Computed values

r2SCAN+rVV10 with HSE06 band edges run on P6₃/mmc InSe(0001) on a Fm3̄m K₂PtCl₆(111) substrate finished: VBM of InSe relative to K₂PtCl₆ = 1.93 eV, CBM of InSe relative to K₂PtCl₆ = 0.132 eV
r2SCAN+rVV10 with HSE06 band edges run on Pm3̄m LaAlO₃(110) on a F4̄3m HfPdSn(110) substrate, lattice match 2 finished: VBM of LaAlO₃ relative to HfPdSn = -4.11 eV, CBM of LaAlO₃ relative to HfPdSn = 0.182 eV
r2SCAN+rVV10 run on Pm-3m FeCo(110) on P63/mmc Mg(10-11), fit 3 finished: ideal work of separation = 2.54 J/m^2, d_min (film–substrate) = 2.47 angstrom, work function of FeCo minus that of Mg = 1.12 eV
r2SCAN+rVV10 run on P6₃/mmc Zn(0001)/Fm3̄m Cu(111) stack finished: ideal work of separation = 2.25 J/m^2, d_min (film–substrate) = 2.40 angstrom, work function of Zn minus that of Cu = -0.712 eV
r2SCAN+rVV10 with HSE06 band edges run on Fm3̄m Al(100)/P4̄m2 CdZnTe₂(100) [zincblende (110)] interface, lattice match 3 (remark: this method failed a lab check: a barrier's change between two metals on one substrate) finished: n-type barrier height = 0.698 eV, p-type barrier height = 0.831 eV
r2SCAN+rVV10 run on Pnma CoB(001) on P63mc CdS(10-10) finished: d_min (film–substrate) = 1.92 angstrom, interface dipole Δ = 0.217 eV
r2SCAN+rVV10 run on Fm3̄m BaTe(100)/Fd3̄m Y₂Ti₂O₇(100) stack finished: ideal work of separation = 0.761 J/m^2, d_min (film–substrate) = 2.41 angstrom, interface dipole Δ = 0.111 eV
HSE06 with spin–orbit coupling run on Al0.1875Ga0.8125N/Al0.4375Ga0.5625N on Al0.1875Ga0.8125N(0001) (remark: this method failed a lab check: barrier for holes) finished: VBM of Al₀.₁₈₇₅Ga₀.₈₁₂₅N relative to Al₀.₄₃₇₅Ga₀.₅₆₂₅N = 0.188 eV